Computed values

1. rhombohedral ordered Hg₀.₆Zn₀.₄S₀.₆Se₀.₄ in R3m: GGA-PBEsol density 6.768 g cm⁻³, ⟨d_NN⟩ 2.432 Å, lattice constant a 4.089 Å, c lattice constant 50.15 Å, average distance from the Hg site to its 4 nearest neighbors 2.553 Å
2. ZB GaAs, under biaxial strain of -3% in the (001) plane: GGA-PBE E_strained − E_unstrained 15.40 meV/atom, mean biaxial stress (tension positive) -3.543 GPa